compound & system & functional & remark & lower bound of log10 of the TiN(100)-to-SiO$_2$ uptake-rate ratio at 150 °C & lower bound of log10 of the TiN(100)-to-SiO$_2$ uptake-rate ratio at 250 °C & lower bound of log10 of the TiN(100)-to-SiO$_2$ uptake-rate ratio at 350 °C & upper estimate of the log10 relative uptake rate, TiN (100) versus SiO$_2$, at 150 °C & upper estimate of the log10 relative uptake rate, TiN (100) versus SiO$_2$, at 250 °C & upper estimate of the log10 relative uptake rate, TiN (100) versus SiO$_2$, at 350 °C \\
\hline
adsorbate-free TiN(100) paired with non-crystalline SiO$_2$ bearing 4.1 OH per square nanometre & initial uptake of RuO4 after the inhibitor benzotriazole (100 Pa; a full layer wherever it stays), precursor pressure of 10 Pa & transition-state theory on rev-vdW-DF2//r²SCAN+rVV10 (no better than guessing on published processes) & this method missed its lab check on sticking probabilities; first steps on ideal surfaces, not a film's selectivity; one patch of a glass that a learned potential made; the limits are for a further step that takes 1 s or no time; the slab has a lower form; this approach missed its lab check on selectivity; uptake on SiO2 may be too low; uptake on TiN(100) is rough & 0.2 & -0.2 & -2.0 & 3.1 & 4.6 & 5.8 \\